Computed values

[HSE] monoclinic CsK₂InCl₄ (P2/m, #10), using the RbK₂InCl₄ cell parameters: avg. NN distance r_NN = 3.164 angstrom, average distance from the Cs site to its 6 nearest neighbors = 3.356 angstrom
[r²SCAN] orthorhombic VWCN (Pmn2₁, #31), using the NbWCN cell parameters: avg. NN distance r_NN = 2.198 angstrom, average distance from the V site to its 6 nearest neighbors = 2.222 angstrom
[HSE] monoclinic wolframite-type copper tungstate (P2/c, #13), under biaxial strain of +3% in the (010) plane, other dimensions fixed (remark: not the ground state; doubtful: two programs disagree under PBEsol): avg. NN distance r_NN = 1.866 angstrom, shortest W–neighbor distance in the first coordination shell = 1.766 angstrom, distance from tungsten to the furthest atom in its first coordination sphere = 2.148 angstrom
[r²SCAN] cubic Mg₃Ca (Pm3̄m, #221), using the Mg₃Y cell parameters: avg. NN distance r_NN = 3.299 angstrom, average distance from the Ca site to its 12 nearest neighbors = 3.299 angstrom
[r²SCAN] trigonal Ga₃NAs₂ (P3m1, #156), under biaxial strain of +2.4% in the (101̄0) plane, other dimensions fixed: avg. NN distance r_NN = 2.215 angstrom, shortest Ga–neighbor distance in the first coordination shell = 1.962 angstrom, distance from gallium to the furthest atom in its first coordination sphere = 2.501 angstrom
[HSE06+D3] tetragonal osmium tetroxide (OsO₄) (I4̄2m, #121) (remark: doubtful: two programs disagree under rVV10): avg. NN distance r_NN = 1.701 angstrom, shortest O–neighbor distance in the first coordination shell = 1.701 angstrom, distance from oxygen to the furthest atom in its first coordination sphere = 1.701 angstrom
[r²SCAN] tetragonal RhIn₂ (P4/mmm, #123), using the CoIn₂ cell parameters: avg. NN distance r_NN = 2.657 angstrom, average distance from the Rh site to its 10 nearest neighbors = 2.706 angstrom
[r²SCAN] Mo3Ru (Immm), on the lattice of Nb3Ru: avg. NN distance r_NN = 2.735 angstrom, average distance from the Mo site to its 8 nearest neighbors = 2.782 angstrom
[r²SCAN] AgRhO2 (P63/mmc), on the lattice of AuRhO2: avg. NN distance r_NN = 2.052 angstrom, average distance from the Ag site to its 2 nearest neighbors = 2.076 angstrom
[r²SCAN] trigonal WTiSi₃C₅ (P3m1, #156), -0.8% [112̄0] uniaxial strain (remark: doubtful: the cells may differ in a second way, such as a distortion that only some of them made, so their differences needn't come from the stated change): avg. NN distance r_NN = 1.914 angstrom, shortest Ti–neighbor distance in the first coordination shell = 1.975 angstrom, distance from titanium to the furthest atom in its first coordination sphere = 2.122 angstrom, average lateral strain = 0.253 %
[GGA-PBEsol] rhombohedral CsInS₂ (R3̄m, #166), using the TlInS₂ cell parameters: avg. NN distance r_NN = 2.751 angstrom, average distance from the Cs site to its 6 nearest neighbors = 3.201 angstrom
[r²SCAN] tetragonal MgTiZr₂C (P4/mmm, #123), using the MgScZr₂C cell parameters: avg. NN distance r_NN = 2.485 angstrom, average distance from the Ti site to its 2 nearest neighbors = 2.287 angstrom
[GGA-PBEsol] tetragonal ZrMo₂B₂ (I4/mmm, #139), using the ZrV₂B₂ cell parameters: avg. NN distance r_NN = 2.128 angstrom, average distance from the Mo site to its 8 nearest neighbors = 2.373 angstrom
[r²SCAN] D019 Ni₃In, under biaxial strain of +4.5% in the (112̄0) plane, other dimensions fixed: avg. NN distance r_NN = 2.533 angstrom, shortest Ni–neighbor distance in the first coordination shell = 2.493 angstrom, distance from nickel to the furthest atom in its first coordination sphere = 2.975 angstrom
[r²SCAN] orthorhombic Ti₂NbSn (Ama2, #40), using the Ti₂VSn cell parameters: avg. NN distance r_NN = 2.634 angstrom, average distance from the Nb site to its 14 nearest neighbors = 2.980 angstrom
[rVV10] WHfSe3Te (P3m1), on the lattice of WTiSe3Te: avg. NN distance r_NN = 2.692 angstrom, average distance from the Hf site to its 6 nearest neighbors = 2.793 angstrom
[GGA-PBEsol] monoclinic BaZnGa (C2/m, #12): avg. NN distance r_NN = 2.865 angstrom, unit-cell parameter a = 10.91 angstrom, length of lattice vector b = 4.877 angstrom, lattice constant c = 7.372 angstrom, β angle of the conventional unit cell = 131.8 deg, average distance from the Ga site to its 4 nearest neighbors = 2.740 angstrom
[r²SCAN] tetragonal Hf₂TiC₃ (I4/mmm, #139), using the Hf₂ZrC₃ cell parameters: avg. NN distance r_NN = 2.277 angstrom, average distance from the Ti site to its 6 nearest neighbors = 2.312 angstrom
[HSE] Sr2AuAs (Fm-3m), on the lattice of Ba2AuAs: avg. NN distance r_NN = 3.462 angstrom, average distance from the Sr site to its 8 nearest neighbors = 3.462 angstrom
[r²SCAN] AuPbAs (P3m1), on the lattice of AuSbAs: avg. NN distance r_NN = 2.665 angstrom, average distance from the Pb site to its 6 nearest neighbors = 2.949 angstrom
[HSE06+D3] ScHAt2 (P63/mmc), on the lattice of YHAt2: avg. NN distance r_NN = 2.716 angstrom, average distance from the Sc site to its 3 nearest neighbors = 2.332 angstrom
[r²SCAN] In3Al2As4Sb (R3m), on the lattice of Ga3Al2As4Sb: avg. NN distance r_NN = 2.459 angstrom, average distance from the In site to its 4 nearest neighbors = 2.559 angstrom
[GGA-PBEsol] hexagonal Ca₂Ag₈ZnHg (P6̄m2, #187), using the Sr₂Ag₈ZnHg cell parameters: avg. NN distance r_NN = 2.837 angstrom, average distance from the Ca site to its 18 nearest neighbors = 3.511 angstrom
[r²SCAN] ilmenite cadmium metastannate (R3̄, #148), uniaxial [112̄0] strain of +1.5%, laterally clamped: avg. NN distance r_NN = 2.096 angstrom, shortest Sn–neighbor distance in the first coordination shell = 2.058 angstrom, distance from tin to the furthest atom in its first coordination sphere = 2.126 angstrom
[r²SCAN] rhombohedral Zr₆AlC (R3̄, #148), using the Zr₆AlO cell parameters: avg. NN distance r_NN = 2.356 angstrom, average distance from the C site to its 6 nearest neighbors = 2.248 angstrom
[r²SCAN] orthorhombic chromium tetraboride (CrB₄) (Immm, #71), under biaxial strain of +1.6% in the (001) plane, other dimensions fixed: avg. NN distance r_NN = 1.803 angstrom, shortest B–neighbor distance in the first coordination shell = 1.732 angstrom, distance from boron to the furthest atom in its first coordination sphere = 1.890 angstrom
[r²SCAN] trigonal Mn₆N (P3̄1m, #162), under biaxial strain of +1.6% in the (0001) plane, other dimensions fixed: avg. NN distance r_NN = 1.870 angstrom, shortest N–neighbor distance in the first coordination shell = 1.870 angstrom, distance from nitrogen to the furthest atom in its first coordination sphere = 1.870 angstrom
[r²SCAN] rhombohedral Al₇N₃Sb₄ (R3, #146), using the Ga₇N₃Sb₄ cell parameters: avg. NN distance r_NN = 2.214 angstrom, avg. 1NN shell distance (Al site) = 2.165 angstrom
[r²SCAN] orthorhombic SnPbSi (Imm2, #44), using the SnGeSi cell parameters: avg. NN distance r_NN = 2.496 angstrom, average distance from the Pb site to its 4 nearest neighbors = 2.640 angstrom
[r²SCAN] tetragonal Hf₃Rh₂Cu (P4/mmm, #123), using the Hf₃Co₂Cu cell parameters: avg. NN distance r_NN = 2.729 angstrom, average distance from the Rh site to its 8 nearest neighbors = 2.744 angstrom
[r²SCAN] tetragonal Mo₂Ru₃ (I4/mmm, #139), using the V₂Ru₃ cell parameters: avg. NN distance r_NN = 2.525 angstrom, average distance from the Mo site to its 8 nearest neighbors = 2.572 angstrom
[HSE] rhombohedral germanium telluride, [0001]–[11̄00] shear strain: +1.5%: avg. NN distance r_NN = 2.809 angstrom, shortest Ge–neighbor distance in the first coordination shell = 2.809 angstrom, distance from germanium to the furthest atom in its first coordination sphere = 3.309 angstrom